At the LDA level, Ag2ZnSnS4 in I-42m shows a relative energy vs. the Pmn21 polymorph of 6.94 meV per atom.
According to PBEsol, Ca2ZrSnO6 in P4/mmm has a mean atomic volume of 13 Å³ per atom.
At the PBEsol level, ordered RuGe0.25Si0.75 in R3 shows a unit-cell edge length a of 6.657 angstrom, a length of lattice vector c of 8.254 angstrom, a theoretical density of 8.824 g/cm^3 and an average nearest-neighbour interatomic distance of 2.397 angstrom.
According to PBE, ScGaAl4N6 in Cm (remark: doubtful: it includes the strain energy of another functional's geometry) has a formation energy per atom of -1.2 eV atom⁻¹.
At the PBEsol level, ordered Cd0.5Mg0.5S0.5Se0.5 in P3m1 (+1.5% (11-20) biaxial strain, out-of-plane dimension fixed) shows a m_e* of 0.15 mₑ.
According to optB88-vdW, ZrPtS2Se2 in P3m1 (remark: doubtful: it includes the strain energy of another functional's geometry) has a formation energy per atom of -1.0 eV atom⁻¹.
According to rev-vdW-DF2, Al2B4N5P in P3m1 (at 6 GPa) has a mean atomic volume of 10 Å³ per atom.
According to r2SCAN, Ta3NbC4 in C2/m (+3% biaxial strain in the (001) plane) has a mean atomic volume of 12 Å³ per atom.